DFT results

[r2SCAN+rVV10] otherwise H-covered Si(110), band of the Sb-H stretch of SbH2 bonded to Si (2 modes per cell) at the reacting site after the step SbH3(g) → SbH2* + H* (at two bonded surface atoms (bare Si and bare Si)), 1.3 nm² cell (remark: the product may have lower forms): harmonic wavenumber of the lowest mode in the band = 1919 cm-1, harmonic vibrational frequency of the band's highest mode = 1936 cm-1, harmonic frequency (E ⊥ surface) = 1921 cm-1, band position (harmonic, electric vector parallel to the surface) = 1926 cm-1
[r2SCAN+rVV10] (101) surface of α-cristobalite SiO2 with 4.9 Q³ silanols/nm², band of the bend of OH bonded to Si (3 modes per cell) at the reacting site before the step O-HfCl3* + N2H4 → O-HfCl2(NHNH2)* + HCl (earlier: HfCl4 binds at O-H and loses Cl as HCl), supercell cross-section 1.6 nm² (remark: such values missed their lab check in r2SCAN+rVV10): harmonic wavenumber of the lowest mode in the band = 845 cm-1, harmonic vibrational frequency of the band's highest mode = 911 cm-1, harmonic frequency (E ⊥ surface) = 889 cm-1, band position (harmonic, electric vector parallel to the surface) = 882 cm-1
[r2SCAN+rVV10] β-Si3N4(0001) with 6.0 NH2 and 6.0 NH per nm², band of the scissor of NH2 bonded to Si (3 modes per cell) at the reacting site before the step N-H* + Si(nPr)Cl3 → N-Si(nPr)Cl2* + HCl, 1.5 nm² cell (remark: such values missed their lab check in r2SCAN+rVV10): harmonic wavenumber of the lowest mode in the band = 1524 cm-1, harmonic vibrational frequency of the band's highest mode = 1532 cm-1, harmonic frequency (E ⊥ surface) = 1531 cm-1, band position (harmonic, electric vector parallel to the surface) = 1524 cm-1
[r2SCAN+rVV10] otherwise H-covered Ge(001)-2×1, band of the antisymmetric Si-H stretch of SiH3 bonded to Ge (4 modes per cell) at the reacting site after the step Si2H6(g) → SiH3* + SiH3* (at the two atoms of one dimer (bare Ge and bare Ge)), 2.6 nm² cell (remark: the product may have lower forms): harmonic wavenumber of the lowest mode in the band = 2211 cm-1, harmonic vibrational frequency of the band's highest mode = 2217 cm-1
[r2SCAN+rVV10] hydroxylated (001) face of monoclinic-phase HfO2 with bridge-bonded OH at an areal density of 7.6 nm⁻², band of the umbrella of CH3 bonded to Si (3 modes per cell) at the reacting site after the step O-H* + SiMe3(NMe2) → O-SiMe3* + HNMe2, supercell cross-section 1.1 nm² (remark: such values missed their lab check in r2SCAN+rVV10; the product may have lower forms): harmonic wavenumber of the lowest mode in the band = 1250 cm-1, harmonic vibrational frequency of the band's highest mode = 1263 cm-1, harmonic frequency (E ⊥ surface) = 1262 cm-1, band position (harmonic, electric vector parallel to the surface) = 1253 cm-1
[r2SCAN+rVV10] adsorbate-free Ru(0001), band of the antisymmetric C-H stretch of CH3 bonded to N (the lower in wavenumber of 2 such; 4 modes per cell) at the reacting site after the step Hf(NMe2)4 → Hf(NMe2)3* + NMe2*, supercell cross-section 1.0 nm² (remark: such values missed their lab check in r2SCAN+rVV10; the product may have lower forms): harmonic wavenumber of the lowest mode in the band = 2945 cm-1, harmonic vibrational frequency of the band's highest mode = 2957 cm-1
[r2SCAN+rVV10] AlN(0001) with three OH and one H2O per four surface Al atoms (one adsorbate on each), band of the O-H stretch of weakly hydrogen-bonded OH bonded to Al (the lower in wavenumber of 2 such; 5 modes per cell), supercell cross-section 1.0 nm² (remark: the slab has an unscreened polarization field; noisy force constants): harmonic wavenumber of the lowest mode in the band = 3683 cm-1, harmonic vibrational frequency of the band's highest mode = 3744 cm-1, harmonic frequency (E ⊥ surface) = 3717 cm-1, band position (harmonic, electric vector parallel to the surface) = 3710 cm-1
[r2SCAN+rVV10] OH-terminated α-Al2O3(0001) with 15.3 bridging OH nm⁻², band of the umbrella of CH3 bonded to Si (2 modes per cell) at the reacting site after the step O-H* + SiMe2(NMe2)2 → O-SiMe2(NMe2)* + HNMe2, supercell cross-section 1.4 nm² (remark: such values missed their lab check in r2SCAN+rVV10; the product may have lower forms): harmonic wavenumber of the lowest mode in the band = 1243 cm-1, harmonic vibrational frequency of the band's highest mode = 1252 cm-1, harmonic frequency (E ⊥ surface) = 1251 cm-1, band position (harmonic, electric vector parallel to the surface) = 1246 cm-1